DFT results

| crystal | system | functional | remark | result |
|---|---|---|---|---|
| 5-layer WSe2 with AbA BcB AbA BaB AbA stacking | site order: bottom to top, uppercase = anion | LDA | not checked against measurements | valence band maximum relative to the vacuum above -5.046 eV; conduction band minimum relative to the vacuum above -4.100 eV |
| Si(100)-(2×1), with one F on each dimer atom | etch step (*Si)2SnF2 + HF(g) → (*Si)SnF3 + *SiH (HF breaking the Sn-Si back bond; once the site has reacted with 1 F2; Sn in place of the reacting Si atom), 1.18 nm² cell | r2SCAN+rVV10 | - | change in the cell's outward dipole (at the transition state, from the surface before the step) -0.10 e Å; Hirshfeld charge of the reacting Si atom (at the transition state) -0.03 e; Hirshfeld charge of the reacting Sn atom (at the transition state) 0.56 e; Hirshfeld charge of the reacting F atom (at the transition state) -0.15 e; Hirshfeld charge of the reacting H atom (at the transition state) 0.02 e; change in the cell's outward dipole (with the products adsorbed, from the surface before the step) -0.06 e Å |